Calculated properties

| compound | space group | case | theory | remark | result |
|---|---|---|---|---|---|
| a 6-atom Sn cluster on Si(100)-(2×1), with one H on each dimer atom | - | lowest form found, unreacted with the surface | r2SCAN+rVV10 | this method missed its lab check; includes a change of depth between the clusters; rests on an intact structure that is metastable against reacting with the surface | energy cost of dividing into two surface-bound clusters with 4 and 2 atoms 3.06 eV |
| c-boron nitride | - | fluorine interstitial (F_i), charge +1 | PBEsol (partly with r2SCAN force constants) + T-matrix | not checked against measurements; the defect's scattering is probably a little low; a charged defect's resonance can depend on the cell's size; from a small supercell, whose images affect the defect strongly | lowest resonance frequency in phonon scattering from the phase shifts, including broad resonances 4.4 THz |
| GaP (F-43m) at 6.25% Ge occupancy of the Ga site (1.5×10²¹ Ge atoms per cm³) | - | periodic array of neutral dopants, at the undoped r2SCAN lattice, no spin-orbit coupling | r2SCAN | not checked against measurements | electron Fermi energy (EF − Ec) from the unperturbed host band structure at the same carrier concentration 0.309 eV; density of states at EF with the host bands unperturbed and EF shifted to give the same electron concentration 9.7e+21 per eV per cm³ |
| amorphous In-Ga-Zn oxide (In:Ga:Zn = 4:1:1) | - | In atom (bonded to 5 O at 2.00 to 2.33 Å), defect-free, quenched sample 6 | r2SCAN with semicore states | such values missed their lab check, which had only other elements; a learned potential made the glass | C_Q(¹¹⁵In) 286 MHz |
| amorphous InGaZnO_x (In/Ga/Zn molar ratio 3/1/1) | - | O atom (bonded to 3 In and 1 Zn; 2.87 Å from the defect) at an O vacancy (charge +2; the missing O was bonded to 2 In, 1 Ga and 1 Zn; nearest metals Zn at 2.3 Å, In at 2.5 Å, In at 2.7 Å, Ga at 2.9 Å and In at 3.1 Å) | HSE06 on r2SCAN geometries | such values missed their lab check; a learned potential made the glass | C_Q (e²qQ/h) of ¹⁷O 1.62 MHz |
| amorphous SiO2 surface with 4.1 OH groups per nm² | - | band of the antisymmetric Si-O stretch of O bonded to two Si (mixed with the O-C stretch of CH3 bonded to O; one mode per cell) at the reacting site after the step O-H* + SiPh(OMe)3 → O-SiPh(OMe)2* + MeOH, 1.5 nm² cell | rev-vdW-DF2 | not checked against measurements; one small patch, and a learned potential made the glass; the product may have lower forms | absolute IR intensity A per cell (E-field perpendicular to the surface) 230 km/mol |
| monoclinic gallia | - | tungsten at the gallium position (WGa), charge 0, spin 3/2, on the Ga site with 6 O at a mean 2.00 Å, about Cs symmetry, nucleus: Ga with 4 O at 1.83 to 1.87 Å, 3.43 Å from the atom with the most spin, mean of 2 alike | PBEsol on HSE06 geometries | the isotropic part lacks core polarization | gallium-69 contact hyperfine constant 18.1 MHz; b(⁶⁹Ga) (axial hf term, A∥ = a + 2b) 0.59 MHz |
| intermediate of the gas-phase ligand exchange Pt(CH3)2(cod) + GeH4 → PtH(CH3)(cod) + GeH3CH3 | - | singlet, whose only reacting bonds are the old Pt-C and the new Pt-H; cod: 1,5-cyclooctadiene | ωB97X-D3(BJ) | - | Ge-C bond distance (bond that forms during the reaction) 2.97 Å; Ge-C Mayer bond order (bond formed by the reaction) 0.07 |
| CoSi2(111) (bare, Si-Co-Si termination) | - | Si atom (bonded to 3 H and N) of intact adsorbed SiH3(NMe2), coverage 0.91 per nm² | RPBE ΔSCF on r2SCAN+rVV10 geometries | not checked against measurements; at best metastable, as a reacted form is lower | core-level Si 2p3/2 binding-energy shift (relative to Si bonded to 3 H and N in gaseous SiH3(NMe2), after adding the adsorbate-free surface's work function) -0.32 eV |
| adsorbed Sb monomer on the half-monolayer (2×1) phase of O on Mo(110) (O in threefold hollow sites) | - | including any reaction with the surface | PBEsol | the same calculation in r2SCAN+rVV10 missed its lab check; it reacts with the surface, and a lower structure may well be missing | adsorption energy relative to the isolated gas-phase atom (positive = exothermic) 3.60 eV |
| gas-phase reaction between Zn(CH3)2 and atomic O yielding Zn(CH2)(CH3) and OH by abstraction | - | - | ωB97X-D3(BJ) | - | length of the reacting C–H bond in the first reactant 1.10 Å; C–H Mayer bond order in the first reactant (reacting bond) 0.96; Hirshfeld charge of Zn in the first reactant 0.48 e; Hirshfeld (stockholder) charge on the carbon atom at the site of reaction in the first reactant -0.32 e |
| neutral complex [Mg(C2H3O2)(OH)(H2O)4] in water | - | octahedral, singlet, ligand bound by 1 carboxyl O; ligand, in any protonation state: acetate | ωB97M-V/SMD//B3LYP-D4 with 12 explicit outer waters | - | total charge on the outer waters from IAO population analysis -0.07 e |
| amorphous InGaZnO_x (In/Ga/Zn molar ratio 2/1/2) | - | O atom (bonded to 1 In and 2 Zn; to 2 In and 2 Zn without the defect; 3.78 Å from the defect) at an O vacancy holding two H (charge +2; as one H on metal and a hydroxyl; the missing O was bonded to 3 In and 1 Zn; nearest metals Zn at 1.9 Å, In at 2.1 Å, In at 2.2 Å, Ga at 3.7 Å and In at 3.8 Å) | r2SCAN | not checked against measurements; a learned potential made the glass; without the cell's charged background, about 0.2 eV higher per unit of positive charge; with the core hole its sign may differ | ΔEB(O 1s, initial state) with respect to the pristine-film O average -0.29 eV; initial-state ΔBE(O 1s) vs. the same atom without the defect -0.07 eV |
| one Si atom on free-standing monolayer h-BN with a 21.8° tilt boundary of pentagons and heptagons, with B-B bonds | - | the relaxed defect's two sides differ, and one is called the upper, where it lands from above | HSE06-D3(BJ) on r2SCAN+rVV10 geometries | the gap may be that of the cell's other boundary | calculated band gap at Γ for a periodic sheet of 96 atoms 2.37 eV |
| reaction 2 Ni(Me-amd)2(g) + 11/2 [AlH(CH3)2]2(g) → Ni2Al3(s) + 2 Al(Me-amd)(CH3)2(g) + 6 Al(CH3)3(g) + 2 CH3NC(CH3)NCH2(g) + 13/2 H2(g) | - | Me-amd: N,N'-dimethylacetamidinate | r2SCAN+rVV10//rev-vdW-DF2 | this method missed its lab check, putting depositions too far uphill | electronic reaction energy ΔEr -1.05 eV; free energy change of the reaction at 200 °C, 1 bar of each gas -7.70 eV; free energy change of the reaction at 300 °C, 1 bar of each gas -8.93 eV; free energy change of the reaction at 400 °C, 1 bar of each gas -10.18 eV |
| corundum (aluminium oxide) | - | niobium at the aluminum position (NbAl), charge +1, spin 1/2, about C1 symmetry | PBEsol on HSE06 geometries | - | total net spin on aluminum atoms 0.03 electrons; total net spin on niobium atoms 0.73 electrons; total net spin on oxygen atoms 0.24 electrons |
| zirconium interstitial in amorphous HfO2 | - | mean over cells' lowest sites | PBEsol on r2SCAN geometries | not checked against measurements; a learned potential made the glass; charge or spin leaves the guest in some cells; this method may prefer other sites; a charge between them is left out, as it didn't stay on the guest | (+3/+1) transition level above the valence band 3.02 eV |
| ZrSiO4 (zirconium orthosilicate) | I41/amd, No. 141 | fluorine–aluminum defect pair (FO–AlSi), charge 0, atom: F with 1 Al at 1.76 Å and 2 Zr at 2.21 to 2.44 Å, part of the defect | HSE06 ΔSCF on r2SCAN geometries | such values missed their lab check, which had only other elements | F 1s BE shift referenced to the fluorine-on-oxygen defect with charge +1 -1.15 eV |
| diamond-cubic germanium | Fd-3m, No. 227 | hydrogen–indium defect pair (H_i–In_Ge), at the measured lattice, charge 0, atom: Ge with 3 Ge at 2.42 to 2.44 Å and 1 In at 2.52 Å, 2.5 Å from the defect | r2SCAN | - | Ge Bader charge q (ground state) -0.14 e; change in Ge Bader charge relative to the perfect crystal -0.14 e |
| amorphous oxide of In and Zn in the atomic ratio 5:1 | - | Zn atom (bonded to 5 O; 3.37 Å from the defect) at interstitial H (charge -1; as H on metal; nearest metals In at 1.9 Å, In at 1.9 Å, In at 3.1 Å, In at 3.3 Å and Zn at 3.4 Å) | HSE06 on r2SCAN geometries | such values missed their lab check; a learned potential made the glass; usually not the lowest form at this charge; the sign means little, as η is near 1 | ⁶⁷Zn NMR quadrupolar coupling parameter C_Q -26.2 MHz |
| hydroxylated (0001) surface of hexagonal La2O3 with 10.0 OH groups per nm² | - | surface O atom (bonded to O and 5 La; 3.5 Å below the adsorbate-free surface's top heavy atom) beside reacted ClF3 (split into ClF2 (on La) and F (on La)), coverage 0.83 per nm² | r2SCAN ΔSCF on r2SCAN+rVV10 geometries | its lab check passed, but had no case like this; one of several forms of this termination; the surface is metastable, as it has a lower form; the substrate's O line converged slowly; other products may be lower; a little less sure, as it converged slowly | O 1s core-level shift with respect to the substrate line 3.06 eV; ΔBE_final(O 1s) vs. substrate peak 0.43 eV |
| homogeneous gas-phase protolytic reaction between MoH2Cl3 and H2 producing MoH3Cl2 and HCl | - | - | PW6B95-D3(BJ) on a saddle from the learned potential OrbMol-v2 | not checked against measurements; DFT didn't confirm this saddle | TS electronic energy relative to isolated reactants (doublet surface) 105.2 kJ/mol |
| C2H6(ads) on Ir(100) | - | - | detailed balance with unit sticking on r2SCAN+rVV10//rev-vdW-DF2 | the same calculation in rev-vdW-DF2 missed its lab check on binding energies | log10 of the rate constant for desorption in s⁻¹ at 200 °C 10.1; log10 of the rate constant for desorption in s⁻¹ at 300 °C 10.7; log10 of the rate constant for desorption in s⁻¹ at 400 °C 11.1 |
| cubic diamond (carbon) | - | substitutional silver dopant (AgC), charge +2, spin 1/2, about C3v symmetry, nucleus: C with 4 C at 1.52 to 1.54 Å, 3.64 Å from the atom with the most spin, mean of 3 alike | r2SCAN on HSE06 geometries | - | net unpaired spin inside the atomic Voronoi polyhedron 0.012 electrons |